Calculated properties

Q: What does r2SCAN+rVV10 give for a surface Pd atom (bonded to 9 Pd, and to N of the adsorbate; 0.1 Å above the adsorbate-free surface's top heavy atom; one of 2 alike) beside the adsorbed product of the step SiMe3(NMe2) → SiMe3* + NMe2* on adsorbate-free Pd (111) facet (surface concentration Γ = 0.95 nm⁻²) (remark: the product may have lower forms)?
A: The shortest Pd-Pd bond distance is 2.72 Å, the longest Pd–Pd bond length is 2.88 Å and the Pd–N(ads) bond length is 2.09 Å.